We ran rVV10 on Ge2Au2Te5 [No. 156] and found that its density is 8.015 g/cm³ and its mean distance to the nearest neighbour is 2.919 Å.

We ran DFT (PBE) on NaFeMnO4 [No. 74] (remark: not the ground state) and found that its volume is 11 Å³ per atom.